Simulation summary

[DFT (r2SCAN)] CrB-type scandium monosilicide: cohesive energy = 5.21 eV per atom
[DFT (r2SCAN)] W5Si3-type Cr5Si3: cohesive energy = 4.12 eV per atom
[DFT (r2SCAN)] wulfenite (lead molybdenum oxide) [I41/a]: cohesive energy = 5.28 eV per atom
[DFT (r2SCAN)] strontium [Fm-3m]: cohesive energy = 1.78 eV per atom; vs measured: cohesive energy 39.1 kcal/mol (298 K)
[RPA] antifluorite Li2Se [Fm-3m], on the r2SCAN structure: cohesive energy = 3.20 eV per atom; vs measured: cohesive energy 3.34 eV per atom (heats of formation)
[r2SCAN+rVV10] NaCrSi2O6 [C2/c]: cohesive energy = 5.98 eV per atom
[DFT (r2SCAN)] Cs3Bi2I6Cl3 [P-3m1]: cohesive energy = 2.60 eV per atom
[DFT (r2SCAN)] chalcopyrite copper iron disulfide: cohesive energy = 4.16 eV per atom
[DFT (r2SCAN)] Na2Ga2GeS6 [Fdd2]: cohesive energy = 3.63 eV per atom
[r2SCAN+rVV10] Li2PbGeS4 [I-42m]: cohesive energy = 3.80 eV per atom
[DFT (r2SCAN)] gadolinium scandium oxide [Pnma]: cohesive energy = 7.11 eV per atom
[DFT (r2SCAN)] HfGeO4 [I41/a]: cohesive energy = 6.42 eV per atom
[DFT (r2SCAN)] antifluorite disodium telluride: cohesive energy = 2.61 eV per atom; vs measured: cohesive energy 2.52 eV per atom (heats of formation)
[diffusion Monte Carlo] half-Heusler TiPtSn [F-43m], r2SCAN-optimized structure: cohesive energy = 5.27 eV per atom
[DFT (r2SCAN)] ceria (CeO2) [Fm-3m]: cohesive energy = 6.92 eV per atom
[DFT (r2SCAN)] vanadium aluminium carbide MAX phase: cohesive energy = 5.73 eV per atom
[r2SCAN+rVV10] triclinic zinc molybdenum oxide: cohesive energy = 5.17 eV per atom
[DFT (r2SCAN)] pyrite-type SiP2 [Pa-3]: cohesive energy = 3.96 eV per atom
[r2SCAN+rVV10] C15 LaPt2 [Fd-3m]: cohesive energy = 6.64 eV per atom
[AFQMC] indium monophosphide, based on the r²SCAN-rVV10 crystal structure: cohesive energy = 3.39 eV per atom; vs measured: cohesive energy 3.48 eV per atom
[DFT (r2SCAN)] MnPd [Pm-3m]: cohesive energy = 4.21 eV per atom
[AFQMC] tetragonal thallium monoselenide [I4/mcm], based on the r²SCAN-rVV10 crystal structure: cohesive energy = 2.81 eV per atom
[DFT (r2SCAN)] Mn2Al3Si3O11(OH)3 [P21/m]: cohesive energy = 5.71 eV per atom
[RPA] beta-Na2S2 [P63/mmc], on the r2SCAN structure: cohesive energy = 2.95 eV per atom